formula & system & method & remark & result \\
\hline
Ge–Si oxidation by H$_2$SO$_5$(aq) in SiGe modeled as the GeH(OH)$_2$-SiH$_3$ cluster & 3 further explicit waters, etchant at 1 mol/L, its parts already together, an alternative to the lowest path found, multistep oxidation & PBE0-D3(BJ)/SMD//B3LYP-D4 & this method missed its lab check; ωB97M-V's barriers for Ge and SiGe are far above those from measured etch rates & Gibbs energy barrier at 25 °C (largest rise from the reactants or any minimum reached first) 80.8 kJ/mol \\
Th diffusion along the coherent interface of Ir(111) with Ru(0001) & matched at 1:1 surface cells, rotated by 0°, Ru strained by 0.5% and 0.5% & RPBE & the same calculation in r2SCAN missed its lab check; an idealized interface & energy of the substitutional Th above the most stable state of Th there 0.00 eV; energy of the pair of substitutional Th and a vacancy on Ir sites above the most stable state of Th there 0.48 eV \\
amorphous In-Ga-Zn oxide (In:Ga:Zn = 10:1:1) & In atom (bonded to 6 O; 3.12 Å from the defect) at interstitial H (charge +1; as a hydroxyl; nearest metals In at 2.5 Å, In at 2.6 Å, In at 2.6 Å, In at 2.8 Å and In at 3.1 Å) & r²SCAN & such values missed their lab check, which had only other elements; a learned potential made the glass; includes a lasting rearrangement of the glass; the sign means little, as η is near 1 & quadrupole coupling C_Q of ¹¹⁵In -166 MHz; field-gradient asymmetry η 0.93 \\
C diffusion along the Σ5 (210)[001] symmetric tilt grain boundary in bcc W & - & RPBE & the same calculation in r2SCAN missed its lab check; may depend on the cell's width & activation energy including any defect formation (along [001]) 1.06 eV; activation energy in the easiest direction minus the bulk's -0.42 eV; activation energy in the easiest direction minus the bulk's, plus the segregation energy -3.03 eV \\